DFT results

With GFN1-xTB (tight binding), we obtain for SiC (P63/mmc) an energy per atom referenced to the R3m structure of 855.9 meV per atom.